DFT-LDA gives monoclinic (P21/c) Hf0.75Zr0.25O2 with Ba on 6.25% of the cation sites and compensating vacancies on 3.12% of the O sites (stress-free, one quasi-random Hf23Zr7Ba2O62 cell) (remark: not checked against measurements) a shortest edge of the pseudocubic cell of 5.045 Å, a middle edge of the pseudocubic cell of 5.207 Å and a longest edge of the pseudocubic cell of 5.232 Å. DFT-LDA gives tetragonal P42/nmc HfO₂ with Ga and V substituting 9.38% and 9.38% of the cations, respectively (σ = 0, single SQS configuration, Hf₂₆Ga₃V₃O₆₄) (remark: not checked against measurements; the tetragonal cell is distorted, and is tetragonal only on average) a shortest edge of the pseudocubic cell of 4.968 Å, a middle edge of the pseudocubic cell of 4.984 Å and a longest edge of the pseudocubic cell of 5.176 Å. DFT (PBEsol) gives ZrO₂:V,N (P21/c monoclinic) with 6.25% cation-site V and 3.12% anion-site N (σ = 0, single SQS configuration, Zr₃₀V₂O₆₂N₂) (remark: not checked against measurements) a shortest edge of the pseudocubic cell of 5.126 Å, a middle edge of the pseudocubic cell of 5.180 Å and a longest edge of the pseudocubic cell of 5.296 Å. r²SCAN+rVV10 predicts that polar orthorhombic HfO₂ (space group 29) with cation-site La at 6.25% and compensating O vacancies on 1.56% of the O sublattice (ε_xx = ε_yy = -1% referred to the polar phase's (001) plane, this phase's own lowest-energy orientation, one SQS realization, Hf₃₀La₂O₆₃) (remark: not checked against measurements) has a shortest edge of the pseudocubic cell of 4.993 Å, a middle edge of the pseudocubic cell of 5.124 Å and a longest edge of the pseudocubic cell of 5.211 Å. DFT (r2SCAN) gives Be-doped antipolar orthorhombic Pbca HfO₂ with 3.12% Be on the cation sites and 1.56% charge-compensating O vacancies on the O sites (ε_xx = ε_yy = -2% referred to the polar phase's (001) plane, this phase's own lowest-energy orientation, one SQS realization, Hf₃₁BeO₆₃) (remark: not checked against measurements) a shortest edge of the pseudocubic cell of 4.944 Å, a middle edge of the pseudocubic cell of 5.143 Å and a longest edge of the pseudocubic cell of 5.225 Å. DFT (r2SCAN) gives the antipolar Pbca phase of Hf₀.₅Zr₀.₅O₂ with La and P substituted on 6.25% and 6.25% of the cation sites, respectively (σ = 0, single SQS configuration, Hf₁₄Zr₁₄La₂P₂O₆₄) (remark: not checked against measurements) a shortest edge of the pseudocubic cell of 5.125 Å, a middle edge of the pseudocubic cell of 5.139 Å and a longest edge of the pseudocubic cell of 5.271 Å. r²SCAN+rVV10 predicts that the antipolar Pbca phase of Hf₀.₅Zr₀.₅O₂ (ε_xx = ε_yy = -3% referred to the polar phase's (011) plane, this phase's own lowest-energy orientation, one SQS realization, Hf₁₆Zr₁₆O₆₄) (remark: not checked against measurements) has a shortest edge of the pseudocubic cell of 5.025 Å, a middle edge of the pseudocubic cell of 5.052 Å and a longest edge of the pseudocubic cell of 5.093 Å. DFT (r2SCAN) predicts that antipolar orthorhombic (Pbca) Hf0.5Zr0.5O2 with Ga on 9.38% of the cation sites and P on 9.38% of the cation sites (stress-free, one quasi-random Hf13Zr13Ga3P3O64 cell) (remark: not checked against measurements) has a shortest edge of the pseudocubic cell of 4.994 Å, a middle edge of the pseudocubic cell of 5.127 Å and a longest edge of the pseudocubic cell of 5.228 Å.